Computed values

r2SCAN gives an In atom (bonded to 6 O; to 5 O without the defect; 2.35 Å from the defect) at an O vacancy (charge +2; the missing O was bonded to 1 In and 2 Ga; nearest metals Ga at 1.7 Å, In at 2.3 Å, Ga at 2.9 Å, Ga at 3.0 Å and In at 3.5 Å) in non-crystalline In–Ga–Zn oxide with [In]:[Ga]:[Zn] = 3:2:1 (remark: not checked against measurements; a learned potential made the glass; without the cell's charged background, about 0.2 eV higher per unit of positive charge; with the core hole its sign may differ) an initial-state In 1s binding-energy shift (relative to its element's mean in the defect-free film) of 0.26 eV and an initial-state In 1s binding-energy shift (relative to the same atom without the defect) of 0.09 eV.
r2SCAN on HSE06 geometries gives a B–Si defect pair (B_C–Si_C) in C in Fd3̄m (charge 0, spin 1/2, about C3v symmetry, nucleus: C with 4 C at 1.53 to 1.55 Å, 2.31 Å from the atom with the most spin, mean of 3 alike) (remark: in a test radical the isotropic part was over 25% off the all-electron value) an isotropic ¹³C hyperfine coupling a of 26.5 MHz and an axial ¹³C hyperfine coupling b (A∥ = a + 2b) of 6.08 MHz.
r2SCAN with half a core hole predicts that an O atom (neighbours Ga at 1.90 Å (which has 4 O), Zn at 2.20 Å (4 O), In at 2.24 Å (6 O), In at 2.25 Å (5 O)) in non-crystalline In–Ga–Zn oxide with [In]:[Ga]:[Zn] = 1:1:2 (defect-free quenched configuration #7, spectral broadening 1 eV, measured ZnO peak used as the energy calibration standard) (remark: not checked against measurements; a learned potential made the glass) has a peak cross-section of the O K-edge absorption (1st of 2 peaks) of 1.36 Mb and a peak cross-section of the O K-edge absorption (2nd of 2 peaks) of 0.65 Mb.
G0W0@r2SCAN + r2SCAN relaxation energies predicts that substitutional B on the P site (B_P) in ordered In₀.₅Al₀.₅P in P4̄m2 (remark: not converged with the cell's size; not checked against measurements) has a transition level above valence band (0/-1) of 0.67 eV and a transition level above valence band (-1/-2) of 1.17 eV.
BEEF-vdW on rescaled rev-vdW-DF2 geometries gives O diffusion into the Si-terminated CoSi₂(111) surface (weakest-bound of 5 O adatoms per supercell (10.1 atoms/nm²), from its preferred subsurface site in the top 2.58 Å to its preferred site 2.58 to 5.16 Å below the surface, others still adsorbed) (remark: not checked against measurements; the thin clean slab is slightly more stable with its upper planes slid; the layer reconstructs the surface, and other reconstructions may be lower; metastable, as a structure with a displaced host atom lies over 1 eV lower; the saddle leads to a state with a displaced host atom; not the effective barrier, as the route passes a lower minimum that would trap the atom) an energy of the saddle point relative to the starting site (without zero-point energy) of 0.87 eV.
r2SCAN+rVV10 predicts that the band of the O-H stretch of OH bonded to Al (4 modes per cell) at the reacting site before the step O-H* + HfCl4 → O-HfCl3* + HCl on surface-hydroxylated α-Al₂O₃(11̄02) with both non-bridging (4.1 nm⁻²) and bridging (4.1 nm⁻²) OH (computational cell 1.2 nm² in area) (remark: not checked against measurements) has an infrared intensity (per cell, field normal to the surface) of 65 km/mol.
r2SCAN+rVV10 gives the band of the bend of OH bonded to Hf and Si (one mode per cell) at the reacting site after the step O-HfI3* + H2S → O-HfI2(SH)* + HI (earlier: HfI4 binds at O-H and loses I as HI) on (101) surface of α-cristobalite SiO₂ with 4.9 Q³ silanols/nm² (computational cell 1.6 nm² in area) (remark: such values missed their lab check in r2SCAN+rVV10; the product may have lower forms) a harmonic wavenumber of 1088 cm-1.
PBEsol ΔSCF on r2SCAN geometries predicts that S on C's site next to interstitial F in 4H-SiC in P63mc (4H polytype, charge +1, on the C site with 4 Si at 1.88 to 1.90 Å, atom: F with 3 Si at 1.91 to 1.93 Å, 1 S at 2.23 Å and 5 C at 2.29 to 2.35 Å, part of the defect) (remark: such values missed their lab check, which had only other elements) has a core-level F 1s binding-energy shift (relative to F on C's site at charge +1) of -1.90 eV.
RPBE on rescaled r2SCAN geometries gives diffusion of interstitial He in TiSi₂ in Cmcm (remark: not checked against measurements; reaching this path from the most stable site may cost more) a migration barrier for diffusion in three dimensions (without zero-point energy) of 1.58 eV and a migration barrier for diffusion in three dimensions (with zero-point energy from r2SCAN) of 1.52 eV.
r2SCAN+rVV10 on r2SCAN geometries predicts that the recoil ejection of F from the surface of monoclinic HfO₂(1̄11), bare before 0.8 nm⁻² of HF was added (F knocked outward at 0° to the surface normal, starting 0.81 Å below the highest atom, 2 F-Hf bonds to the substrate, 1.31 nm² supercell at 0 K) (remark: not checked against measurements) has a frozen-atom removal energy (to take neutral F far away with every atom frozen) of 7.58 eV.
PBEsol on HSE06 geometries predicts that an Au–Sn defect pair (Au_Si–Sn_Si) in diamond cubic Si in Fd3̄m (charge +1, spin 1, about C3v symmetry, nucleus: Au with 3 Si at 2.42 Å and 1 Sn at 2.70 Å, part of the defect and with the most spin) (remark: the ground state is unsure) has a net spin on the atom (in its Voronoi cell) of 0.257 electrons.
optB86b-vdW on r2SCAN geometries predicts that Ta diffusing by the vacancy mechanism in IrO₂ in P4₂/mnm (Ir-site substitutional–vacancy pair, vacancy also on the Ir site) (remark: the same calculation in r2SCAN missed its lab check; a lower path may be missing) has an activation energy of diffusion at a fixed vacancy concentration of 4.20 eV.